{"compound": "interstitial H near the interface of amorphous Al2O3 on bixbyite In2O3(001)", "system": "2.6 Å into the bixbyite In2O3 from interface 2, bonded to 1 O at charge +1, bonded to 1 In at charge -1", "method": "HISS", "remark": "one site in one model; one charge is only metastable; the same calculation in HSE06 missed its lab check", "ε(+1/0) relative to the valence band maximum of bixbyite In2O3 [eV]": 6.10, "ε(+1/-1) relative to the valence band maximum of bixbyite In2O3 [eV]": 4.38}